Ba5(AsO4)3Cl (barium arsenate chloride) [#176] by r²SCAN -> mean atoms-in-molecules (AIM) charge on Ba 1.66 e, mean atoms-in-molecules (AIM) charge on As 2.77 e, mean atoms-in-molecules (AIM) charge on O -1.31 e, mean atoms-in-molecules (AIM) charge on Cl -0.82 e
Hf1 Te1 Ti2 [#62] by r²SCAN -> mean atoms-in-molecules (AIM) charge on Hf 0.70 e, mean atoms-in-molecules (AIM) charge on Ti 0.51 e, mean atoms-in-molecules (AIM) charge on Te -1.72 e
NaCu2CmF8 [I422] by r2SCAN+U -> mean atoms-in-molecules (AIM) charge on Na 0.92 e, mean atoms-in-molecules (AIM) charge on Cu 1.41 e, mean net Bader charge per curium atom 2.36 e, mean atoms-in-molecules (AIM) charge on F -0.76 e
Ag1 F3 Na1 [#14] by r²SCAN -> mean atoms-in-molecules (AIM) charge on Na 0.91 e, mean atoms-in-molecules (AIM) charge on Ag 1.24 e, mean atoms-in-molecules (AIM) charge on F -0.72 e
Br4 Cl2 Cs2 Pu1 [#12] by r2SCAN+U -> mean atoms-in-molecules (AIM) charge on Cs 0.88 e, mean atoms-in-molecules (AIM) charge on Pu 2.17 e, mean atoms-in-molecules (AIM) charge on Br -0.64 e, mean atoms-in-molecules (AIM) charge on Cl -0.68 e
Ni1 Pt1 [#47] by r²SCAN -> mean atoms-in-molecules (AIM) charge on Ni 0.34 e, mean atoms-in-molecules (AIM) charge on Pt -0.34 e
Ba3 In8 Sn3 [#71] by r²SCAN -> mean atoms-in-molecules (AIM) charge on Ba 1.21 e, mean atoms-in-molecules (AIM) charge on In -0.31 e, mean atoms-in-molecules (AIM) charge on Sn -0.38 e
C18H12Br2N2Pd [#2] by r2SCAN+rVV10 -> mean atoms-in-molecules (AIM) charge on N -1.25 e, mean atoms-in-molecules (AIM) charge on H 0.09 e, mean atoms-in-molecules (AIM) charge on Pd 0.63 e, mean atoms-in-molecules (AIM) charge on C 0.10 e, mean atoms-in-molecules (AIM) charge on Br -0.46 e
Cu1 Fe4 Ni15 [#123] by r²SCAN -> mean atoms-in-molecules (AIM) charge on Fe 0.52 e, mean atoms-in-molecules (AIM) charge on Ni -0.14 e, mean atoms-in-molecules (AIM) charge on Cu 0.03 e
F6 Hf1 Ra1 [#166] by r²SCAN -> mean atoms-in-molecules (AIM) charge on Ra 1.82 e, mean atoms-in-molecules (AIM) charge on Hf 2.90 e, mean atoms-in-molecules (AIM) charge on F -0.79 e
Cu3 Sc5 [#123] by r²SCAN -> mean atoms-in-molecules (AIM) charge on Sc 1.13 e, mean atoms-in-molecules (AIM) charge on Cu -1.85 e
Ca2PdP2 [C2/m] by r²SCAN -> mean atoms-in-molecules (AIM) charge on Ca 1.41 e, mean atoms-in-molecules (AIM) charge on Pd -0.68 e, mean atoms-in-molecules (AIM) charge on P -1.07 e
Al1 Pt1 Rh1 Zn1 [#216] by r²SCAN -> mean atoms-in-molecules (AIM) charge on Rh -1.02 e, mean atoms-in-molecules (AIM) charge on Pt -1.68 e, mean atoms-in-molecules (AIM) charge on Zn 0.58 e, mean atoms-in-molecules (AIM) charge on Al 2.12 e
NaO2 (sodium hyperoxide) [#61] by r²SCAN -> mean atoms-in-molecules (AIM) charge on Na 0.89 e, mean atoms-in-molecules (AIM) charge on O -0.45 e
B1 Na3 P2 [#14] by r²SCAN -> mean atoms-in-molecules (AIM) charge on Na 0.84 e, mean atoms-in-molecules (AIM) charge on B -1.12 e, mean atoms-in-molecules (AIM) charge on P -0.70 e
ordered Hf2.5Zr2.5Ga3 [#38] by r²SCAN -> mean atoms-in-molecules (AIM) charge on Hf 1.02 e, mean atoms-in-molecules (AIM) charge on Zr 1.14 e, mean atoms-in-molecules (AIM) charge on Ga -1.81 e
magnetoplumbite-type BaM by r2SCAN+U -> mean atoms-in-molecules (AIM) charge on Ba 1.61 e, mean atoms-in-molecules (AIM) charge on Fe 1.89 e, mean atoms-in-molecules (AIM) charge on O -1.28 e
Ca4 F10 Na1 [#12] by r²SCAN -> mean atoms-in-molecules (AIM) charge on Na 0.90 e, mean atoms-in-molecules (AIM) charge on Ca 1.70 e, mean atoms-in-molecules (AIM) charge on F -0.77 e
IrPdP [P4/nmm] by r²SCAN -> mean atoms-in-molecules (AIM) charge on Ir -0.26 e, mean atoms-in-molecules (AIM) charge on Pd 0.06 e, mean atoms-in-molecules (AIM) charge on P 0.20 e
RhSF [P3m1] by r2SCAN+rVV10 -> mean atoms-in-molecules (AIM) charge on Rh 0.81 e, mean atoms-in-molecules (AIM) charge on S -0.11 e, mean atoms-in-molecules (AIM) charge on F -0.70 e
Cl4 Na1 Rb1 Sr1 [#11] by r2SCAN+rVV10 -> mean atoms-in-molecules (AIM) charge on Rb 0.87 e, mean atoms-in-molecules (AIM) charge on Na 0.87 e, mean atoms-in-molecules (AIM) charge on Sr 1.63 e, mean atoms-in-molecules (AIM) charge on Cl -0.84 e
RbLiAcCl5 [C2/c] by r2SCAN+rVV10 -> mean atoms-in-molecules (AIM) charge on Rb 0.88 e, mean atoms-in-molecules (AIM) charge on Li 0.91 e, mean atoms-in-molecules (AIM) charge on Ac 2.27 e, mean atoms-in-molecules (AIM) charge on Cl -0.81 e
Pt2 Ta3 V3 [#25] by r²SCAN -> mean atoms-in-molecules (AIM) charge on Ta 0.73 e, mean atoms-in-molecules (AIM) charge on V 0.77 e, mean atoms-in-molecules (AIM) charge on Pt -2.24 e
VPtGa [Cmmm] by r²SCAN -> mean atoms-in-molecules (AIM) charge on V 0.86 e, mean atoms-in-molecules (AIM) charge on Pt -1.22 e, mean atoms-in-molecules (AIM) charge on Ga 0.36 e